Simulation summary

Compound; Symmetry; Theory; Lowest optical-branch frequency at the BZ center (negative for an imaginary mode) [cm-1]
LaF3 (lanthanum fluoride); #62; DFT (PBE); 76.08